formula  symmetry  method  compression modulus [GPa]
Ti$_3$AgAl$_4$  P2/m  EAM (force field)  67